Calculated properties

1. amorphous Si4O5N2, one He atom, at one cell's bottleneck, in a ring of 8 Si, 3 N and 5 O atoms, centred 1.98 Å from the nearest atom of the undisturbed glass, closest contact He to O 2.21 Å, at the transition state: r2SCAN+rVV10 (remark: a learned potential made the glass) ω_harm of the guest (highest mode, fixed host) 580 1/cm, 2nd highest harmonic vibrational wavenumber of the guest in the rigid glass 240 1/cm
2. aqueous cleavage of the Si-O bond of Si(CH(CH3)2)(OH)2-OSiH3 (a cluster model of a low-k film or a silane's monolayer) by HF, 3 additional explicit water molecules, 1 M etchant, associative mechanism: r2SCAN-D4/SMD//B3LYP-D4 (remark: this method missed its lab check) reactant-complex free energy at 25 °C, referenced to the free reactants 11.6 kJ mol⁻¹, Gibbs free energy of the first transition state (Si-F bond formation and H transfer) relative to the separated reactants at 25 °C 60.7 kJ mol⁻¹, free-energy difference at 25 °C (first intermediate, an adduct, minus separated reactants) 57.3 kJ mol⁻¹, relative free energy at 25 °C of the adduct formed as the second intermediate, with the sum of the isolated reactants set to zero 48.2 kJ mol⁻¹, G_rel of the 3rd TS (Si-O bond-breaking step, T = 25 °C, zero at isolated reactants) 50.7 kJ mol⁻¹, Gibbs free energy of the product complex relative to the separated reactants at 25 °C 8.2 kJ mol⁻¹
3. (-111) twin boundary of monoclinic HfO2: hybrid DFT (HSE06) (remark: not checked against measurements) excess energy of the grain boundary per unit area 0.965 J m-2
4. free pair of neutral sodium and molybdenum atoms, CM-frame energies, classical scattering off the repulsive wall of the lowest electronic state found: scalar-relativistic ωB97M-V (remark: not checked against measurements) momentum-transport cross section for collisions at 100 eV 3.47 Å², momentum-transport cross section for collisions at 300 eV 1.92 Å², momentum-transport cross section for collisions at 1000 eV 0.954 Å², momentum-transport cross section for collisions at 3000 eV 0.447 Å²
5. gaseous AlH(OH2), name: aquahydridoaluminium: B2GP-PLYP-D3(BJ)//ωB97X-D3(BJ) (remark: not checked against measurements) VDE of the anionic complex of weakly interacting fragments 0.53 eV
6. non-polar orthorhombic (Pbcn) HfO2 with N on 9.38% of the anion sites and compensating vacancies on 4.69% of the O sites, Hf32O55N6 periodic cell, no epitaxial constraint, relaxed lattice: r2SCAN+rVV10 mean net Bader charge of Hf 2.68 e, mean net Bader charge of O -1.37 e, mean net Bader charge of N -1.73 e
7. Σ9 (114)[1-10] symmetric tilt grain boundary in diamond-cubic C: DFT (r2SCAN) (remark: a lower structure may exist) shortest C-C distance 1.49 Å
8. gaseous CFClI, name: chlorofluoroiodomethyl radical: ωB97X-D3(BJ) C partial atomic charge (Hirshfeld) 0.00 e, F partial atomic charge (Hirshfeld) -0.06 e, Cl partial atomic charge (Hirshfeld) 0.01 e, I partial atomic charge (Hirshfeld) 0.06 e, Hirshfeld atomic spin population of carbon 0.61, Hirshfeld atomic spin population of fluorine 0.10
9. hexagonal SiC in P6_3mc, single Shockley stacking fault (4,2) on (0001), 6H crystal, layers counted towards the silicon face in Zhdanov notation, mobile holes at 10×10²⁰ h⁺/cm³: PBEsol on r2SCAN geometries (remark: not checked against measurements) planar fault energy 2.5 mJ/m²
10. Mo_Pd in a-Pd80Si20, avg. over sites: PBEsol on r2SCAN geometries (remark: the same calculation in r2SCAN missed its lab check; a learned potential made the glass; only 1 site gave a value; sites were chosen for an easy hop of the host's atom) vacancy-hop activation energy relative to Pd self-diffusion (migration barrier difference minus binding energy) 0.14 eV
11. free pair of neutral strontium and rhenium atoms, lowest-energy state found, zero impact parameter, as a function of c.m. collision energy: scalar-relativistic MP2 (remark: not checked against measurements) internuclear separation at closest approach for E = 300 eV 0.941 Å, internuclear separation at closest approach for E = 1000 eV 0.699 Å
12. w-AlN, As-on-N substitution: DD-RSH-CAM nearest-neighbour distance d_NN of As (neighbour: N), charge +6 1.85 Å, As off-site displacement, q = +6 1.48 Å, nearest-neighbour distance d_NN of As (neighbour: N), charge +3 1.94 Å, As off-site displacement, q = +3 0.54 Å, nearest-neighbour distance d_NN of As (neighbour: Al), charge +1 2.27 Å, As off-site displacement, q = +1 0.14 Å